{"formula": "amorphous In-Ga-O with In:Ga = 1:2", "case": "mean spectrum of 8 random O atoms, sample 4, generated by quenching, no defect introduced, smeared by 1 eV, energy axis anchored to the peak position measured for ZnO", "xc": "r²SCAN with a full core hole", "remark": "such values missed their lab check; a learned potential made the glass", "O K-edge onset energy (σ = 0.25 Mb) [eV]": 532.28, "centre of gravity of the oxygen K-edge X-ray absorption spectrum over 528–548 eV [eV]": 538.62, "O K-edge XANES peak energy (peak 1 of 2) [eV]": 533.9, "O K-edge absorption peak energy (2nd of 2 peaks) [eV]": 539.6}
{"formula": "amorphous In-Ga-Zn oxide (In:Ga:Zn = 3:2:1)", "case": "O atom (neighbours In at 2.06 Å (which has 5 O), In at 2.07 Å (5 O), In at 2.15 Å (6 O)), defect-free, quenched sample 8, 1 eV broadening, energy scale calibrated to ZnO's measured peak", "xc": "r²SCAN with half a core hole", "remark": "such values missed their lab check; a learned potential made the glass", "O K-edge onset energy (σ = 0.25 Mb) [eV]": 531.06, "centre of gravity of the oxygen K-edge X-ray absorption spectrum over 528–548 eV [eV]": 538.34, "O K-edge XANES peak energy (peak 1 of 3) [eV]": 533.0, "O K-edge absorption peak energy (2nd of 3 peaks) [eV]": 535.1, "O K-edge XAS peak energy E_peak (3rd of 3) [eV]": 540.4}
{"formula": "amorphous In-Ga-Zn-O (In:Ga:Zn = 1:2:1)", "case": "O atom (neighbours Zn at 1.95 Å (which has 4 O), Ga at 1.95 Å (5 O), Ga at 2.02 Å (5 O), Zn at 2.03 Å (4 O)), sample 8, generated by quenching, no defect introduced, smeared by 1 eV, energy axis anchored to the peak position measured for ZnO", "xc": "LAK with a full core hole on r²SCAN geometries", "remark": "such values missed their lab check; a learned potential made the glass", "O K-edge onset energy (σ = 0.25 Mb) [eV]": 532.82, "centre of gravity of the oxygen K-edge X-ray absorption spectrum over 528–548 eV [eV]": 538.76, "O K-edge XANES peak energy (peak 1 of 4) [eV]": 534.5, "O K-edge absorption peak energy (2nd of 4 peaks) [eV]": 536.4, "O K-edge XAS peak energy E_peak (3rd of 4) [eV]": 541.0, "position of the 4th of 4 absorption peaks at the O K edge [eV]": 545.1}
{"formula": "amorphous InGaZnO4 (cooled at 3 K/ps)", "case": "O atom (neighbours Ga at 1.83 Å (which has 4 O), In at 2.05 Å (5 O), In at 2.23 Å (6 O)), defect-free, quenched sample 5, 1 eV broadening, energy scale calibrated to ZnO's measured peak", "xc": "r²SCAN with a full core hole", "remark": "such values missed their lab check; a learned potential made the glass", "O K-edge onset energy (σ = 0.25 Mb) [eV]": 531.63, "centre of gravity of the oxygen K-edge X-ray absorption spectrum over 528–548 eV [eV]": 538.46, "O K-edge XANES peak energy (peak 1 of 3) [eV]": 533.8, "O K-edge absorption peak energy (2nd of 3 peaks) [eV]": 536.4, "O K-edge XAS peak energy E_peak (3rd of 3) [eV]": 540.9}